Calculated properties

Formula & Symmetry & System & Theory & Remark & Result \\
\hline
the reaction CCCC(C)O* → CCCCC* + O* on Al/Cu-terminated θ-CuAl2(101) & - & - & RPBE//rev-vdW-DF2 & not checked against measurements; the surface itself rearranges & reaction energy for separately adsorbed reactants and products -0.91 eV \\
the reaction MoO2Br2* → MoO2Br* + Br* on Si-terminated Mo3Si(110) precovered with 5.9 I per nm² & - & 1.35 nm² cell & optB88-vdW//rev-vdW-DF2 & the same calculation in rev-vdW-DF2 missed its lab check on clean surfaces' barriers; the layer rearranges into a higher form than its reference, and a lower one may exist; the barrier may be far too high, as the path may not begin at the reactant's lowest pose; only an estimate, as no saddle converged & reaction barrier measured from the adsorbed reactant 0.37 eV \\
zinc-blende boron nitride & - & vanadium dopant on a B site, charge -1, spin 3/2, about C3v symmetry, nucleus: B with 4 N at 1.51 to 1.59 Å, 2.6 Å from the atom with the most spin, mean of 6 alike & r2SCAN on HSE06 geometries & - & boron-11 quadrupole coupling constant (QCC) -0.47 MHz; atomic spin population (Voronoi partitioning) 0.019 electrons \\
clean rutile GeO2(110) surface & - & etch step Cl2(g) → Cl (on 1 Ge) + Cl (on 1 O) (Cl2 breaking its Cl-Cl bond), lateral cell size: 1.07 nm² & HSE06-D3(BJ)//r2SCAN+rVV10 & not checked against measurements; sensitive to the slab's thickness & E(TS) − E(adsorbed reactants) 1.04 eV; TS energy relative to isolated reactants 0.51 eV; E_a,rev 1.18 eV; overall barrier height (largest energy of any state relative to any preceding state) 1.04 eV \\
zinc-blende gallium arsenide & F-43m & Ga vacancy adjacent to a Sn dopant on a Ga site, charge 0, spin 1, about Cs symmetry, nucleus: As with 3 Ga at 2.44 to 2.46 Å, with the most spin & r2SCAN on HSE06 geometries & probably depends on the cell's size & atomic spin population (Voronoi partitioning) 0.345 electrons \\
OH⁻ cleavage of Si-C in SiF3-CH2OH(aq), a cluster model of a low-κ film as made or after plasma & - & associative pathway, 3 additional explicit waters, etchant concentration 1 mol/L & PBE0-D3(BJ)/SMD//B3LYP-D4 & this method missed its lab check & G_rel of the reactant complex (RC) at 25 °C, with the infinitely separated reactants set to zero 4.2 kJ mol⁻¹; ΔG_TS1 referenced to the separate reactants (Si–O bond making and H transfer, T = 25 °C) 16.1 kJ mol⁻¹; ΔG(INT) vs. separated reactants (adduct, 25 °C) -67.2 kJ mol⁻¹; Gibbs energy of the second transition state relative to the separated reactants, Si–O forms, Si–C breaks and H transfer, 25 °C 68.7 kJ mol⁻¹; Gibbs free energy of the product complex relative to the separated reactants at 25 °C -168.8 kJ mol⁻¹ \\
amorphous indium-zinc oxide (2:1 In:Zn) & - & O atom (bonded to 4 In at 2.10 to 2.26 Å), undefected host, quenched structure no. 3 & HSE06 on r2SCAN geometries & such values missed their lab check; a learned potential made the glass & ¹⁷O C_Q -1.83 MHz \\
O2_i molecule in a-In-Ga-Zn-O at an In:Ga:Zn atomic ratio of 1:2:1 & - & average over sites adjacent to voids & HSE06 (relaxed in HSE06) + transition-state theory with r2SCAN prefactors & a learned potential made the glass; not checked against measurements; it may sooner change its charge at most sites; a lower hop is often missed; one hop doesn't show how mobile it is & log10 of the lowest-barrier hop rate per second for O2 migration, charge 0, at 100 °C -13.4; log10 of the lowest-barrier hop rate per second for O2 migration, charge 0, at 250 °C -6.0; log10 of the lowest-barrier hop rate per second for O2 migration, charge 0, at 400 °C -1.9 \\